First-principles data

At the TM level, MoCr$_{8}$ intermetallic (I4/mmm, no. 139) (remark: doubtful: it includes the strain energy of another functional's geometry) shows a formation energy of 0.08 eV per atom.
According to HSE06+D3, C$_{6}$H$_{12}$N$_{2}$PdS$_{4}$ (P$\bar{1}$, no. 2) has a longest distance from Pd to its first shell of neighbours of 2.328 Å.
At the DFT-LDA level, GeSbTe$_{3}$ (R$\bar{3}$, no. 148) shows a theoretical band gap of 0.00 eV.
At the DSH level, CsPbInCl$_{6}$ (cesium lead indium chloride) (P312, no. 149) shows a theoretical smallest direct gap of 6.617 eV.
According to r2SCAN+rVV10, SrGe$_{2}$I$_{6}$ (C2/m, no. 12) (under biaxial strain of +2% in the (001) plane) has a theoretical band gap of 2.42 eV.
At the DFT (PBEsol) level, Sn7Ge4C (P3m1) shows a volume of 27.7 Å³ per atom.
At the r2SCAN+D4 level, Cs2H2SSe (P-1) (at 1.5 GPa) shows a volume of 26.0 Å³ per atom.
At the HSE06 hybrid DFT level, Sr$_{2}$Ge$_{3}$S$_{8}$ (C2/m, no. 12) shows a theoretical smallest direct gap of 1.506 eV.